Calculated properties

crystal; symmetry; system; theory; remark; result
rhombohedral HgZn2S3; R3m; (11-20) surface plane, 3.9 Å film; HSEsol; -; ionization potential 6.68 eV
orthorhombic TaWN2; Cmc21; -; r²SCAN; -; formation energy per atom -0.76 eV/atom
Sc4FeAl3; P4/mmm; (110) surface, 9.1 Å film; PBEsol; -; γ_surf 1.65 J/m2
monoclinic SrZn2F6; C2/m; neutral Zn-site vacancy, 36-atom cell; HSE06; doubtful; total magnetic moment per cell 2 μB
tetragonal NaAg2AsO4; I-42m; (1 0 0) surface plane, 9.9 Å film; r²SCAN; -; γ_surf 0.70 J/m2
orthorhombic Ag2HgSnSe2Te2; Fmm2; Bi-on-Sn substitution, 1 in 4; PBEsol; -; average DOS within approximately ±0.4 eV of the Fermi level 0.303 states/eV per atom
tetragonal AuCu2GaTe4; I-42m; Cd-on-Ga substitution, 1 in 4; r²SCAN; -; average DOS within approximately ±0.4 eV of the Fermi level 0.547 states/eV per atom
Ca2MnO4 (dicalcium manganate); -; (010)-cut slab, about 14 Å thick (on the ordered crystal's own axes), with Pb for the outermost Ca; TASK; -; total magnetic moment per atom 0.43 μB per atom
rhombohedral Ca2BiSb; R3m; -; PET-OMat-S (machine-learned potential); without LO-TO splitting; maximum zone-center phonon frequency (no LO-TO splitting) 200 1/cm
tetragonal Sc4SiTe3; I4/mmm; Ni-on-Si substitution, 1 in 4; r²SCAN; -; "a 5.764 Å; unit-cell edge length c 11.77 Å; average nearest-neighbor distance at the 6-coordinate dopant site 2.648 Å; volume change per atom 0.093 %"
cubic Nb3Al2C; P4132; Zn-on-Al substitution, 1 in 8; rev-vdW-DF2; -; substitution energy 0.35 eV
hexagonal YInO3 (yttrium indate); P63cm; -; r2SCAN+rVV10; doubtful: it includes the strain energy of another functional's geometry; formation energy per atom -2.93 eV/atom
orthorhombic W3B; Cmcm; neutral W-site vacancy (11-fold site), 24-atom cell; BLYP; -; average DOS within approximately ±0.4 eV of the Fermi level 0.553 states/eV per atom
tetragonal V2Se; P4/nmm; Br-on-Se substitution, 1 in 8; r2SCAN+D3(BJ); -; "a 3.131 Å; unit-cell edge length c 9.574 Å; average nearest-neighbor distance at the 5-coordinate dopant site 2.616 Å; volume change per atom 1.142 %"
rhombohedral Sc8C3N; R-3m; neutral C-site vacancy, 24-atom cell, from the pure elements; r2SCAN+rVV10; doubtful: it includes the strain energy of another functional's geometry; defect formation enthalpy ΔH_f 2.41 eV
trigonal ordered GaAs0.875Sb0.125; P3m1; neutral interstitial As, 48-atom cell; r²SCAN; -; largest displacement magnitude among host-lattice atoms 0.852 Å
tetragonal HfTi2Al2; P4/mbm; (1 0 0) surface plane, 14.7 Å film; r2SCAN+SOC; -; WF 3.93 eV
B-tantalum(V) oxide; -; Ga-on-Ta substitution, 25% Ga; PBEsol; -; calculated HOMO-LUMO gap 0.094 eV
tetragonal Hf2AlGe4; P-4m2; -; PET-OMat-S (machine-learned potential); -; "modulus of rigidity (Hill average) 50.47 GPa; polycrystalline Young's modulus (Hill) 129.0 GPa; elastic modulus C11 165.4 GPa; elastic modulus C12 71.15 GPa; elastic modulus C13 71.37 GPa; elastic modulus C33 121.3 GPa"
rhombohedral Sb3Te2; R-3m; neutral Te-site vacancy, 65-atom cell; r²SCAN; -; average DOS within approximately ±0.4 eV of the Fermi level 0.461 states/eV per atom
tetragonal Fe2MnGeN; I4/mcm; -; r²SCAN; not the ground state; "average DOS within approximately ±0.2 eV of the Fermi level 0.505 states/eV per atom; spin polarization near E_F -57.53 %; largest local magnetic moment (spin contribution) 3.225 μB"
tetragonal Cd4OF6; P42/nmc; neutral Cd-site vacancy, 44-atom cell, from the pure elements; r²SCAN; -; defect formation enthalpy ΔH_f 6.69 eV
monoclinic Au4AgGa; P2/m; -; r²SCAN; -; calculated energy band gap 0.00 eV
Mg2Pt; I4/mcm; (101) surface, 14.7 Å film; r²SCAN; -; "mean nearest-neighbour distance 2.656 Å; film thickness (nucleus to nucleus) 13.14 Å; minimum atomic pair distance r_min 2.576 Å"